1. ZnCN2 [I-42d]: r2SCAN meta-GGA theoretical density 3.34 g cm⁻³, formation energy ΔEcp relative to the most competing phases -132 meV per atom, crystal binding energy relative to isolated atoms 4.80 eV atom⁻¹